First-principles data

Within r2SCAN0, O_F in Cl2 F1 Rb1 (No. 8) (substitution level 1/9) is found to have a calculated gap between filled and empty levels of 3.121 eV, a net spin moment of the cell of 1 μB and a largest spin moment on one atom of 0.410 μB. Within HSE06, Vac_P⁰ (site 2 of 2) in ordered Ga0.5Al0.5P0.75Sb0.25 (No. 38) (32-atom simulation cell) (remark: doubtful: a hybrid seldom loses a moment, so this one has probably kept a false state from its start) is found to have a calculated gap between filled and empty levels of 0.000 eV, a net spin moment of the cell of 0.000 μB and a largest spin moment on one atom of 0.000 μB. Vac_Sb⁰ in tin antimonide Sn3Sb4 (No. 215) (28-atom simulation cell) was studied in MS0, where its calculated gap between filled and empty levels equals 0.000 eV. Within HSE06, GeTe (P4/m) is found to have a calculated gap between filled and empty levels of 0.000 eV. Hg substituting for Au in AuCoS2 (P2/c) (1 in 8) was studied in WC, where its calculated gap between filled and empty levels equals 0.000 eV. Within HSE06, a neutral Cu interstitial in KBaVF6 (P3m1) (27-atom cell) is found to have a calculated gap between filled and empty levels of 0.783 eV, a net spin moment of the cell of 7 μB and a largest spin moment on one atom of 2.035 μB. Sb_In⁰ (site 1 of 6) in As1 In6 P2 Sb3 (No. 6) (24-atom simulation cell) was studied in HSE06, where its calculated gap between filled and empty levels equals 0.000 eV. ordered In0.5Ga0.5P0.75Sb0.25 (No. 6) was studied in HSE06, where its calculated gap between filled and empty levels equals 0.084 eV.